Computed values

| compound | space group | case | theory | remark | result |
|---|---|---|---|---|---|
| AlB5N6 | #38 | at 3 GPa | rev-vdW-DF2 | - | calculated band gap 1.92 eV |
| LiAg2Sn | #221 | - | PBE+D3 | doubtful | density of states within about 0.4 eV of the Fermi level 0.213 states/eV per atom |